DFT results

DFT (r2SCAN) run on Ga₂O₃ (P6₃/mmc), Arᵢ× center, 40-atom cell finished: computed widest gap near the Fermi level = 1.790 eV, computed gap between filled and empty levels = 1.790 eV [experimental value: undoped Ga2O3 (C2/m): band gap = 4.9 eV (bulk)]
DFT-PBEsol run on Hf₂NbVN₄ (010) (Cm), 7.8 Å film finished: density of states within about 0.2 eV of the Fermi level = 0.474 states/eV per atom
DFT (r2SCAN) run on Mg₂LaPd (Cmcm) finished: formation energy = -0.5 eV per atom
hybrid DFT (HSE06) run on HfTi3C2N2 (R3m), (11-20) surface, 4.6 Å film finished: density of states within about 0.2 eV of the Fermi level = 0.224 states/eV per atom
MACE-MPA-0 (machine-learned potential) run on Ca2AuCu (P4/mmm), neutral Ca vacancy, 32-atom cell, from the pure elements finished: formation energy = 1.8 eV
hybrid DFT (HSE06) run on Ga₄AlAs₄Sb (R3m), V(As)× center (site 2 of 4), 30-atom cell finished: computed gap between filled and empty levels = 0.000 eV
DFT (r2SCAN) run on Zr₂Pt₂Se₇Te (P3m1), Ta(Zr) center (site 1 of 2), 1 in 6 finished: density of states within about 0.4 eV of the Fermi level = 0.235 states/eV per atom
DFT-PBEsol run on NaMoCl₆ (R-3) finished: density of states within about 0.4 eV of the Fermi level = 0.511 states/eV per atom, spin polarisation near the Fermi level = 75.87 %, largest spin moment on one atom = 0.835 μB